hexagonal InN: theory against experiment

Density: calculated: DFT-PBE 6.647 g/cm³; DFT-HSE06 6.92 g/cm³; DFT-PBEsol 6.911 g/cm³; r2SCANh 6.93 g/cm³; DFT (LDA) 7.118 g/cm³; PBE+D3(BJ) 6.788 g/cm³; DFT-r2SCAN 6.86 g/cm³; r2SCAN+rVV10 6.92 g/cm³; HSEsol 7.08 g/cm³ | expt.: 6.78 g/cm³ (wurtzite); 6810 kg/m³, or 6.81 g/cm³ (wurtzite, 300 K); 6.88 g/cm³ (hexagonal, 298 K); 6.89 g/cm³ (hexagonal)
Static dielectric constant: calculated: HSE06+D3 11.7; HSEsol 11.9; DFT-HSE06 12.3 | expt.: 13.1; 13.52 (wurtzite)